DFT results

Calculations on Sc₂GeF₈ (space group Pm) with r2SCAN+rVV10 yield a formation energy of -3.7 eV atom⁻¹. Calculations on NbRu₃Sn₂ (space group P-3m1) with DFT (PBE) yield a formation energy of -0.1 eV atom⁻¹. Calculations on Li₃CeAl₆ (space group P6/mmm) with DFT (PBE) yield a formation energy of -0.1 eV atom⁻¹. Calculations on ordered Rb₁.₅K₀.₅Se (space group R-3m) with r2SCAN meta-GGA yield a formation energy of -1.1 eV atom⁻¹. Calculations on SrOsNbO₆ (space group P312) with r2SCAN meta-GGA yield a formation energy of -2.3 eV atom⁻¹. With r2SCAN meta-GGA, we obtain for RbMnSe₂ (space group I-4m2) a formation energy of -1.0 eV atom⁻¹. With r2SCAN+rVV10, we obtain for LiAuI₂ (space group P4₂22) a formation energy of -0.6 eV atom⁻¹. Calculations on ruthenium tetraphosphide (space group P-1) with r2SCAN meta-GGA yield a formation energy of -0.5 eV atom⁻¹. With r2SCAN meta-GGA, we obtain for Sr₂Pb₂MgO₇ (space group P-42₁m) (no spin) a formation energy of -1.9 eV atom⁻¹. With rev-vdW-DF2, we obtain for AlZr₄RuI₄ (space group P-3m1) a formation energy of -0.6 eV atom⁻¹. Calculations on Mn₂(CO₃)F₂ (space group C2) with r2SCAN meta-GGA yield a formation energy of -2.1 eV atom⁻¹. Calculations on Cs₃TmO₃ (space group C2/m) with r2SCAN meta-GGA yield a formation energy of -2.2 eV atom⁻¹. Calculations on LiMn₂GeN (space group P4/mmm) with r2SCAN meta-GGA yield a formation energy of -0.5 eV atom⁻¹. Calculations on Rb₃GdI₆ (space group P2₁/c) with DFT (PBE) yield a formation energy of -1.5 eV atom⁻¹. Calculations on NdNbN₂ (space group Fd-3m) with DFT (PBE) yield a formation energy of -1.1 eV atom⁻¹. Calculations on HoBi₂O₄I (space group P4/mmm) with DFT (PBE) yield a formation energy of -1.9 eV atom⁻¹. Calculations on NiAuF₆ (space group R-3) with HSE06 hybrid DFT yield a formation energy of -1.4 eV atom⁻¹. With DFT (PBE), we obtain for CaCu₂AlSe₄ (space group I-42m) a formation energy of -0.8 eV atom⁻¹. With r2SCAN meta-GGA, we obtain for BaNi₂GeP (space group P4/nmm) a formation energy of -0.7 eV atom⁻¹. With r2SCAN+rVV10, we obtain for BaPb₂Cl₆ (space group P31c) a formation energy of -2.0 eV atom⁻¹. Calculations on double perovskite strontium copper tungstate with r2SCAN+rVV10 yield a formation energy of -2.6 eV atom⁻¹. Calculations on lithium magnesium orthosilicate (space group P2/c) with r2SCAN meta-GGA yield a formation energy of -2.7 eV atom⁻¹. Calculations on LiHgVO4 (space group P-421m) with r2SCAN+rVV10 yield a formation energy of -2.0 eV atom⁻¹. With BEEF-vdW, we obtain for Cs₂NaSb (space group P6₃/mmc) a formation energy of -0.4 eV atom⁻¹. With r2SCAN meta-GGA, we obtain for Mg₃SiO₅ (space group R-3) a formation energy of -2.9 eV atom⁻¹. Calculations on CaLuAlO₄ (space group Pc) with r2SCAN meta-GGA yield a formation energy of -3.5 eV atom⁻¹. Calculations on SmBeHS₂ (space group P6₃mc) with r2SCAN meta-GGA yield a formation energy of -1.4 eV atom⁻¹. With r2SCAN+U, we obtain for NaSrTiRuO₆ (space group P-1) a formation energy of -2.5 eV atom⁻¹. With HSE06 hybrid DFT, we obtain for Li₂Hf₄O₉ (space group C2/m) a formation energy of -3.2 eV atom⁻¹. With r2SCAN meta-GGA, we obtain for KB2AsO6 (space group P1) (no spin) a formation energy of -2.1 eV atom⁻¹. With r2SCAN meta-GGA, we obtain for MgIr₂Be₂ (space group I4/mmm) a formation energy of -0.4 eV atom⁻¹. Calculations on Mn2CoCuSb2 (space group P4/nmm) with r2SCAN meta-GGA yield a formation energy of -0.1 eV atom⁻¹.